Q: What does r2SCAN ΔSCF on r2SCAN+rVV10 geometries give for a surface Cu atom (bonded to 9 Cu, and to Ti of the adsorbate; 0.1 Å above the adsorbate-free surface's top heavy atom) beside intact adsorbed Ti(NMe2)4 on bare Cu(111) (coverage 0.67 per nm²) (remark: its lab check passed, but had no case like this)?
A: The Cu 2p3/2 binding energy (referenced to the Fermi level, calibrated to one measured line) is 932.57 eV, the Cu 2p3/2 chemical shift referenced to the substrate's own Cu 2p3/2 line is -0.23 eV, the Cu 2p3/2 BE shift from the substrate line (initial-state part only) is -0.33 eV and the screening component of the substrate-referenced copper 2p3/2 binding-energy shift is 0.10 eV.